Calculated properties

## non-crystalline InGaZnO4, In atom (with a share of the trapped electrons; neighbours O at 2.14, 2.25, 2.26, 2.29 and 2.46 Å; nearest metal Zn at 2.69 Å; 1.94 Å from the defect) at an O vacancy (charge 0; the missing O was bonded to 1 In and 3 Zn; nearest metals Zn at 1.6 Å, Zn at 1.8 Å, In at 1.9 Å, Zn at 2.5 Å and Ga at 3.3 Å)
HSE06 on r2SCAN geometries results
remark: such values missed their lab check, which had only other elements; a learned potential made the glass
¹¹⁵In quadrupolar coupling constant C_Q: -240 MHz
EFG asymmetry parameter η: 0.60